DFT results

Q: What does ωB97M-V/SMD//B3LYP-D4 with no outer waters give for the [Al(C$_{5}$H$_{7}$O$_{2}$)$_{2}$(H$_{2}$O)$_{2}$]⁺ cation in water (octahedral, singlet, ligand bound by 4 carbonyl O; ligand, in any protonation state: acetylacetonate)?
A: The lowest Wiberg bond order from Al to the ligand's carbonyl O is 0.42, the highest Wiberg bond order from Al to the ligand's carbonyl O is 0.43 and the Al–OH2 Wiberg bond index is 0.33.